- Cs2O in P-31m: r2SCAN+rVV10 net magnetization 0.00 Bohr magnetons per atom
- In(NO3)2F in P-1: r2SCAN+rVV10 net magnetization 0.00 Bohr magnetons per atom
- CsRbPdC2 in P3m1: r2SCAN+rVV10 net magnetization 0.00 Bohr magnetons per atom
- LiBe2F5 in Ccc2: r2SCAN+rVV10 net magnetization 0.00 Bohr magnetons per atom
- ThRh3B2 in P6/mmm: r2SCAN+rVV10 (remark: the magnetic order is undecided) net magnetization 0.04 Bohr magnetons per atom
- ZnAl2 in Immm: r2SCAN net magnetization 0.00 Bohr magnetons per atom
- TiCo2Rh in P4/mmm: r2SCAN net magnetization 0.70 Bohr magnetons per atom
- Ga(H2PO2)3 in R-3: r2SCAN net magnetization 0.00 Bohr magnetons per atom
- LaB2C4 in C2/c: r2SCAN net magnetization 0.00 Bohr magnetons per atom
- MgZnNF in P-6m2: r2SCAN net magnetization 0.00 Bohr magnetons per atom
- LiReO3 in R3c: r2SCAN net magnetization 0.00 Bohr magnetons per atom
- Tl4ZrS4 in P2_1/c: r2SCAN+rVV10 net magnetization 0.00 Bohr magnetons per atom
- Na2SbBr4 in I4/mmm: PBE net magnetization 0.00 Bohr magnetons per atom
- SrAuBi in P6_3mc: r2SCAN net magnetization 0.00 Bohr magnetons per atom
- Li2Zr2NbN4 in R-3m: PBEsol net magnetization 0.00 Bohr magnetons per atom
- Cs2ZnSiTe4 in P2/c: r2SCAN+rVV10 net magnetization 0.00 Bohr magnetons per atom
- Rb2NiP in P-3m1: r2SCAN+rVV10 net magnetization 0.00 Bohr magnetons per atom
- Li3Pd2 in R-3m: PBEsol net magnetization 0.00 Bohr magnetons per atom
- FeIr7 in P4/mmm: r2SCAN net magnetization 0.00 Bohr magnetons per atom
- YbBi2 in I4/mmm: r2SCAN+rVV10 (remark: the magnetic order is undecided) net magnetization 0.00 Bohr magnetons per atom
- BaRuRhB2 in I-4m2: r2SCAN net magnetization 0.00 Bohr magnetons per atom
- MgMoO4·H2O in P-1: r2SCAN net magnetization 0.00 Bohr magnetons per atom
- LaRuBN in P4/nmm: r2SCAN net magnetization 0.00 Bohr magnetons per atom
- RhO(OH) in Pmn2_1: r2SCAN net magnetization 0.00 Bohr magnetons per atom
- LuBi2ReO8 in P1: r2SCAN net magnetization 0.00 Bohr magnetons per atom
- LiBaAl3 in I4mm: PBEsol net magnetization 0.00 Bohr magnetons per atom
- monoclinic In2Ge2O7: HSE06 net magnetization 0.00 Bohr magnetons per atom
- RbO2H in Cmc2_1: r2SCAN+rVV10 net magnetization 0.00 Bohr magnetons per atom
- Ba3PbS in Pm-3m: r2SCAN net magnetization 0.00 Bohr magnetons per atom
- ZnNiF6 in R-3: r2SCAN net magnetization 0.00 Bohr magnetons per atom
- ZnIn2Ga2O7 in P63/mmc: r2SCAN+rVV10 net magnetization 0.00 Bohr magnetons per atom
- CoIrBeSi in F-43m: r2SCAN net magnetization 0.00 Bohr magnetons per atom